Simulation summary

RPBE//rev-vdW-DF2 predicts that W(110) with adsorbed SiBrCH$_{3}$ (remark: the same calculation in rev-vdW-DF2 missed its lab check; some starts fell apart, so it may be short-lived) has a ΔE$_{form}$ (ref. CH$_{4}$(g), SiH$_{4}$(g), HBr(g), H$_{2}$(g)) of 1.44 eV.

r2SCAN + Landauer transport predicts that the sigma 13 symmetric [$\bar{1}$11] tilt grain boundary on the (431) plane of face-centred cubic Rh (remark: this method missed its lab check; may not be converged) has an AR of 0.420 fΩ m², an average electron reflection coefficient of 49.3 % and a Landauer conductance divided by cross-sectional area of 1.173 ×10¹⁵ S/m².

rev-vdW-DF2 predicts that Al/Co-terminated CoAl(110) with adsorbed Co(CH$_{2}$CHCH$_{2}$) (remark: this method missed its lab check; the program warned about an electronic state) has a formation energy w.r.t. Co(s) + CH$_{4}$(g) + H$_{2}$(g) of 2.96 eV.

RPBE ΔSCF on r2SCAN+rVV10 geometries predicts that an F atom (bonded to W; F-W 1.85 Å) of intact adsorbed WF6 on NiAl(110) (clean surface) (coverage 1.08 × 10¹⁴ cm⁻²) (remark: not checked against measurements; partly dissociated, with a bond stretched by over 18%; may be in another magnetic state; at best metastable, as a reacted form is lower) has a ΔBE(F 1s) vs. F bonded to W in WF$_{6}$(g) (adsorbate-free surface work function Φ added) of -4.07 eV.

r2SCAN on r2SCAN+rVV10 geometries gives a surface Ru atom (bonded to 6 Al and 4 Ru, and to C and Al of the adsorbate; 0.2 Å above the adsorbate-free surface's top heavy atom) beside reacted AlHMe2 (split into C2H6Al (on Ru) and H (on Ru)) on RuAl(110) (clean surface) (coverage 1.00 × 10¹⁴ cm⁻²) (remark: other products may be lower) a ground-state partial charge on Ru from Bader analysis of -1.83 e and a Ru Bader charge (core-hole state, incl. hole charge) of -1.63 e.

r2SCAN+rVV10 gives charge-compensated Ta-doped polar orthorhombic HfO$_{2}$ (Pca2_1) with Ta on 12.5% and vacancies on 3.12% of the cation sites (fully relaxed Hf$_{27}$Ta$_{4}$O$_{64}$ supercell, one special quasi-random structure) an average Bader charge of Ta of 3.04 e, an average Bader charge of Hf of 2.73 e and an average Bader charge of O of -1.34 e.

scalar-relativistic LDA predicts that a free pair of neutral hydrogen and carbon atoms (head-on approach along the lowest potential curve found, at the stated c.m. energy) (remark: not checked against measurements) has a closest-approach distance at 1000 eV of 0.0628 Å.

CCSD(T)//ωB97X-D3(BJ) gives the reaction RuF2(CO)2(g) + e⁻ → RuF2(CO)(g) + CO⁺(g) + 2e⁻ (remark: not checked against measurements; a ground state's spin is unsure) a thermochemical threshold at 0 K of 15.30 eV.

rev-vdW-DF2 with HSE06 band edges predicts that arsenic substituting for aluminum (AsAl) in magnesium aluminum oxide spinel (Fd$\bar{3}$m) (each chemical potential set to the energy per atom of the pure element) (remark: not checked against measurements) has a formation energy for E$_{F}$ in the middle of the band gap of 6.79 eV and a lowest-formation-energy charge state at midgap of 0.00 e.

RPBE on r2SCAN+rVV10 geometries predicts that a shorted capacitor of polar (Pca21) Hf0.5Zr0.5O2 (001) between Mo(110) electrodes (8 cation planes thick, ordered alloy, bcc Mo strained to fit the film, abrupt single-domain model, polarization counted from cubic fluorite, with Ti in place of all the outermost cations at its top interface, at the top electrode) (remark: the same calculation in r2SCAN+rVV10 missed its lab check; includes any change in the interface's bonding) has a Φ$_{n}$(P away from electrode) − Φ$_{n}$(P toward electrode) of -0.64 eV.

RPBE//rev-vdW-DF2 gives MoO$_{2}$Cl$_{2}$* → MoO$_{2}$Cl* + Cl* on Si-terminated tetragonal MoSi$_{2}$(112) with 16.9 preadsorbed Si atoms/nm² (simulation cell of 1.24 nm² in the surface plane) (remark: the surface itself rearranges; the layer rearranges into a lower form than its reference; the layer has a lower arrangement that the search missed; counts from the reactant's rearranged layer) an energy barrier for the surface reaction from the adsorbed initial state of 0.28 eV.

r²SCAN gives a dangling bond on an N atom bonded to two Ga and one Al, near Si$_{3}$N$_{4}$/polar-Al$_{0.25}$Ga$_{0.75}$N interfaces (1.0 Å into the Al0.25Ga0.75N from interface 2, the N face, (000-1), of Al0.25Ga0.75N against Si3N4, total charge +1, reaction: N-H + H on an anion → bare N + H2) (remark: one path at one site in one model; the bonds that change differ from those named; the end was held apart, and is no minimum; a lower spin state wasn't relaxed; not checked against measurements) an energy of the final configuration relative to an isolated uncharged dangling bond, H$_{2}$ in vacuum and a hole at the valence-band maximum of Al$_{0.25}$Ga$_{0.75}$N of -0.56 eV.